Simulation summary

Calculations on the reaction Mo(cht)(CO)3 → Mo(cht)(CO)2* + CO* (Mo(cht)(CO)3 = tricarbonyl(cycloheptatriene)molybdenum) at a full inhibitor layer of 3-hexyne (bound by hexyne → C6H9* + ½ H2; 3.4 per nm²), less one molecule per cell, on pristine W(110) (1.48 nm² supercell, gas pressure 10 Pa) with transition-state theory on r2SCAN+rVV10 (remark: not checked against measurements; a spectator ligand has slipped on or left its metal; from a constrained structure, not a true saddle; the rate leaves out the wait in a deeper state, so may be far too fast; the top may be a constrained point on the way into the layer; with estimated vibrations) yield a log10 of the reverse rate constant in s⁻¹ (250 °C) of -11.8.